With r²SCAN, we obtain for ZnO (P63mc) with Ce on 2.78% of the Zn sites (1.2×10²¹ cm⁻³) (periodic array of neutral dopants, at the undoped r2SCAN lattice, site symmetry m, no spin-orbit coupling) (remark: not checked against measurements; another form is close in energy, and other methods may prefer it) a share of the conduction band edge on Ce of 1.7 % and a spin splitting of the conduction band edge (minority minus majority) of 0.010 eV. With r²SCAN, we obtain for substitutionally Ce-doped Zn$_{2}$SnO$_{4}$ (P$_{4122}$) (12.5% of Zn sites, 3.1×10²¹ cm⁻³) (ordered neutral dopants, site CN = 4 (O neighbors), undoped-host lattice (r2SCAN), w/o SOC) (remark: not checked against measurements) a share of the conduction band edge on Ce of 2.5 % and a spin splitting of the conduction band edge (minority minus majority) of 0.019 eV.